| Formula | Case | Theory | Remark | Result |
|---|---|---|---|---|
| fluorinated bixbyite In2O3(111), with 3.4 bridging F per nm², after replacing 0.6 O per nm² by 2 F each | reaction O(surface) + 2 HF(g) → 2 F(surface) + H2O(g), 1.78 nm² cell | RPBE//r2SCAN+rVV10 | not checked against measurements | avg. reaction energy, zero to current coverage -0.97 eV |
| second intermediate in the aqueous cleavage of the Si-N bond of Si(CH3)2(NH2)-NHSiH3 (a cluster model of SiCN) by acid hydrolysis with H3O⁺ | 3 further explicit waters, etchant at 1 mol/L, associative path; at this point: adduct | ωB97M-V/SMD//B3LYP-D4 | - | Wiberg bond order (WBO) of the silicon–nitrogen bond to the leaving group 0.38; intrinsic atomic orbital (IAO) charge on the Si center 1.60 e; leaving N atom charge (IAO) -0.93 e; Wiberg bond order (WBO) of the new silicon–oxygen bond 0.73 |